Calculated properties

Q: What does DFT-r2SCAN give for an O atom (bonded to 1 In, 1 Ga and 2 Zn; to 2 In and 2 Zn without the defect; 3.44 Å from the defect) at interstitial H (charge +1; as a hydroxyl; nearest metals Zn at 2.3 Å, In at 2.6 Å, Ga at 2.6 Å, Zn at 2.7 Å and In at 3.0 Å) in a-InGaZnO<sub>4</sub> (cooling rate 270 K/ps) (remark: such values missed their lab check; a learned potential made the glass)?
A: The C_Q(¹⁷O) is -1.83 MHz and the quadrupolar asymmetry is 0.71.

Q: What does HSE06 on r²SCAN geometries give for an O atom (bonded to 2 In and 1 Ga; 3.70 Å from the defect) at interstitial H (charge +1; as a hydroxyl; nearest metals Ga at 2.4 Å, In at 2.7 Å, In at 2.8 Å, Ga at 2.9 Å and Zn at 3.0 Å) in a-InGaZnO (In:Ga:Zn = 2:1:1) (remark: such values missed their lab check; a learned potential made the glass)?
A: The C_Q(¹⁷O) is 5.40 MHz.

Task: estimate the HSE06 on r²SCAN geometries result for an O atom (bonded to 3 Ga; 2.42 Å from the defect) at an O vacancy holding one H (charge -1; as H on metal; the missing O was bonded to 3 Ga; nearest metals Ga at 1.3 Å, Ga at 1.6 Å, Ga at 2.6 Å, Ga at 3.5 Å and Ga at 3.5 Å) in non-crystalline Ga<sub>2</sub>O<sub>3</sub> (remark: such values missed their lab check; a learned potential made the glass; metals trap two of the electrons, and in HSE06 such forms are almost never as stable as charge +1).
Answer: C_Q(¹⁷O) 6.18 MHz

Task: estimate the HSE06 on r²SCAN geometries result for an O atom (bonded to 3 In and 1 Ga; 2.97 Å from the defect) at an O vacancy holding two H (charge +2; as one H on metal and a hydroxyl; the missing O was bonded to 2 In, 1 Ga and 1 Zn; nearest metals In at 1.6 Å, Ga at 2.4 Å, In at 2.5 Å, Zn at 2.8 Å and In at 3.7 Å) in a-InGaZnO (In:Ga:Zn = 4:1:1) (remark: such values missed their lab check; a learned potential made the glass).
Answer: C_Q(¹⁷O) 3.68 MHz

Task: estimate the HSE06 on r²SCAN geometries result for an O atom (bonded to 1 In, 1 Ga and 1 Zn; 3.66 Å from the defect) at interstitial H (charge +1; as a hydroxyl; nearest metals Ga at 2.4 Å, In at 2.7 Å, In at 2.7 Å, Ga at 3.0 Å and Zn at 3.3 Å) in a-InGaZnO (In:Ga:Zn = 1:3:2) (remark: such values missed their lab check; a learned potential made the glass).
Answer: C_Q(¹⁷O) 5.41 MHz

Q: What does HSE06 on r²SCAN geometries give for an O atom (neighbours Ga at 1.88 Å (which has 4 O), Ga at 2.05 Å (5 O), In at 2.27 Å (6 O), In at 2.44 Å (6 O); 3.56 Å from the defect) at interstitial H (charge -1; as H on metal; nearest metals In at 1.9 Å, In at 2.0 Å, Ga at 2.6 Å, In at 2.9 Å and Ga at 3.4 Å) in amorphous In-Ga oxide (In:Ga = 1:1) (remark: such values missed their lab check; a learned potential made the glass; usually not the lowest form at this charge; includes a lasting rearrangement of the glass; the sign means little, as η is near 1)?
A: The C_Q(¹⁷O) is -3.89 MHz and the quadrupolar asymmetry is 0.92.

Task: estimate the DFT-r2SCAN result for an O atom (bonded to 2 In and 2 Zn; 2.77 Å from the defect) at an O vacancy (charge 0; the missing O was bonded to 1 In, 1 Ga and 1 Zn; nearest metals Ga at 1.4 Å, In at 1.8 Å, Zn at 2.5 Å, In at 3.5 Å and In at 3.5 Å) in amorphous In-Ga-Zn oxide (In:Ga:Zn = 1:1:4) (remark: such values missed their lab check; a learned potential made the glass).
Answer: C_Q(¹⁷O) 3.14 MHz and quadrupolar asymmetry 0.68